Simulation summary

Q: What does HSE06 give for a sheet of VCrBr3Cl3 (remark: doubtful: it includes the strain energy of another functional's geometry)?
A: The mixing energy relative to isostructural VCrCl₆ and VCrBr₆ sheets is -62.79 meV per atom.